First-principles data

* BSe, sheet: HSE06+D3 lattice constant a 3.219 Å, mean distance to the nearest neighbour 1.894 Å, height between the outermost atoms 3.565 Å
* Cd4AuRh (P4/mmm): r2SCAN+SOC volume 22.0 Å³ per atom